Compound	Case	Method	Remark	Result
bare anatase TiO2(101)	Si atom (in H2ISi; bonded to 2 H and I, and to O of the surface) of reacted SiH2I2 (split into H2ISi (on O and Ti) and I (on Ti)), coverage 0.86 per nm²	PBEsol ΔSCF on r²SCAN+rVV10 geometries	its lab check passed, but had no case like this; other products may be lower	core-level Si 2p3/2 binding energy (from the vacuum level of the adsorbate-free surface, calibrated to one measured line) 106.91 eV
bare Si0.5Ge0.5(100), with buckled dimers (p(2×2))	surface Si atom (bonded to Si and 2 Ge, and to Cl of the adsorbate; 0.6 Å below the adsorbate-free surface's top heavy atom) beside intact adsorbed AlCl3, coverage 0.82 per nm²	r²SCAN ΔSCF on r²SCAN+rVV10 geometries	its lab check passed, but had no case like this; one random arrangement of the alloy	core-level Si 2p3/2 binding energy (from the vacuum level of the adsorbate-free surface, calibrated to one measured line) 104.90 eV; core-level Si 2p3/2 binding-energy shift (relative to the substrate's own line) 0.69 eV; initial-state part of the Si 2p3/2 shift (relative to the substrate's own line) 0.59 eV; final-state (screening) part of the Si 2p3/2 shift (relative to the substrate's own line) 0.10 eV
adsorbate-free β-Si₃N₄(0001)	surface Si atom (bonded to 3 N, and to C of the adsorbate; 0.2 Å below the adsorbate-free surface's top heavy atom) beside intact adsorbed hexafluorobutadiene, surface coverage 0.67 nm⁻²	HSE06 ΔSCF on r²SCAN+rVV10 geometries	its lab check passed, but had no case like this; the surface is metastable, as it has a lower form; at best metastable, as a reacted form is lower	core-level Si 2p3/2 binding energy (from the vacuum level of the adsorbate-free surface, calibrated to one measured line) 106.32 eV; core-level Si 2p3/2 binding-energy shift (relative to the substrate's own line) -0.49 eV
amorphous SiO₂ terminated with 2.1 OSiMe3 and 2.1 OH per nm²	surface Si atom (bonded to O and 2 C, and to O of the adsorbate; 1.3 Å below the adsorbate-free surface's top heavy atom) beside reacted tBuCOOH (turned into C6H13O2 (with CH3 from the slab, on Si)), surface coverage 0.69 nm⁻²	PBEsol ΔSCF on r²SCAN+rVV10 geometries	its lab check passed, but had no case like this; one small patch, and a learned potential made the glass; the surface is metastable, as it has a lower form; other products may be lower	core-level Si 2p3/2 binding energy (from the vacuum level of the adsorbate-free surface, calibrated to one measured line) 106.00 eV; core-level Si 2p3/2 binding-energy shift (relative to the substrate's own line) -2.13 eV
bare Si(100), with buckled dimers (p(2×2))	surface Si atom (bonded to 3 Si, and to Cl of the adsorbate; 0.4 Å below the adsorbate-free surface's top heavy atom) beside reacted MoO2Cl2 (split into ClMoO2 (on Si) and Cl (on Si)), coverage 0.85 per nm²	r²SCAN ΔSCF on r²SCAN+rVV10 geometries	its lab check passed, but had no case like this; other products may be lower	core-level Si 2p3/2 binding energy (from the vacuum level of the adsorbate-free surface, calibrated to one measured line) 105.07 eV; core-level Si 2p3/2 binding-energy shift (relative to the substrate's own line) 0.82 eV; initial-state part of the Si 2p3/2 shift (relative to the substrate's own line) 0.60 eV; final-state (screening) part of the Si 2p3/2 shift (relative to the substrate's own line) 0.22 eV
clean C54-TiSi₂(001)	surface Si atom (bonded to 4 Ti and Si, and to Zr of the adsorbate; 0.1 Å below the adsorbate-free surface's top heavy atom) beside intact adsorbed ZrCp(NMe2)3, surface coverage 0.64 nm⁻²	PBEsol ΔSCF on r²SCAN+rVV10 geometries	its lab check passed, but had no case like this; the thin slab distorts; the surface is metastable, as it has a lower form; at best metastable, as a reacted form is lower	core-level Si 2p3/2 binding energy (from the Fermi level, calibrated to one measured line) 99.06 eV; core-level Si 2p3/2 binding-energy shift (relative to the substrate's own line) -0.09 eV
pristine platinum (111) substrate	Si atom (in C2H6Si; bonded to 2 C, and to 2 Pt of the surface) of the adsorbed product of the step SiMe3* → SiMe2* + Me* (earlier: SiMe3(NMe2) dissociates at its bond to NMe2), surface coverage 0.94 nm⁻²	PBEsol ΔSCF on r²SCAN+rVV10 geometries	its lab check passed, but had no case like this; the program warned about the relaxation's electronic state; the product may have lower forms	core-level Si 2p3/2 binding energy (from the Fermi level, calibrated to one measured line) 99.55 eV